Simulation summary

compound; case; method; remark; E_seg,min (from a bulk Cu substitutional site, negative if bound) [eV]
Al at the Σ5 (210)[001] symmetric tilt grain boundary in fcc Cu; one solute atom per 0.86 nm²; RPBE; the same calculation in r2SCAN missed its lab check; -0.09
Mn at the Cu/TiN coincidence phase boundary with (111) planes facing each other and N-terminated TiN; Γ = 1/0.66 atoms/nm², 4:3 interface supercell, twisted by 30°, TiN lattice strained -2.4% and -2.4%; RPBE; "not checked against measurements; an idealized interface, with no sites tried inside the TiN"; -0.78